formula & symmetry & system & theory & remark & result \\
\hline
hcp Ag & - & +1.5% biaxial strain parallel to (0001) & SCC-DFTB (tight binding) & - & near-Fermi-level density of states (DOS, window half-width ≈ 0.2 eV) 0.355 states/eV per atom; Fermi velocity averaged over the Fermi surface 11.10 10⁵ m/s; ΔE vs. the undeformed cell 3.498 meV atom⁻¹; mean biaxial stress (tension positive) 1.888 GPa \\
AlIn$_3$P$_3$As & Amm2, #38 & 2 GPa & PBE & - & near-Fermi-level density of states (DOS, window half-width ≈ 0.2 eV) 0.498 states/eV per atom \\
SnWTe4 & P-6m2 & - & rev-vdW-DF2 & - & near-Fermi-level density of states (DOS, window half-width ≈ 0.2 eV) 0.388 states/eV per atom \\
ThAu & Cmcm & +3% biaxial strain in the (001) plane & LDA+SOC & - & near-Fermi-level density of states (DOS, window half-width ≈ 0.2 eV) 1.123 states/eV per atom \\
In4AlPSb4 & P4mm & at 8 GPa & RPBE & doubtful & near-Fermi-level density of states (DOS, window half-width ≈ 0.2 eV) 0.473 states/eV per atom \\
InAg$_4$ & P$\bar{6}$m2, #187 & - & r2SCAN & - & near-Fermi-level density of states (DOS, window half-width ≈ 0.2 eV) 0.236 states/eV per atom \\
CsCl-type RuZr & - & - & LDA & - & near-Fermi-level density of states (DOS, window half-width ≈ 0.2 eV) 0.306 states/eV per atom \\
IrCo & P$\bar{3}$m1, #164 & - & PBE & - & near-Fermi-level density of states (DOS, window half-width ≈ 0.2 eV) 0.973 states/eV per atom; Fermi velocity averaged over the Fermi surface 3.846 10⁵ m/s; spin polarization near the Fermi level 0.46 %; maximum atom-resolved spin moment 1.641 Bohr magnetons \\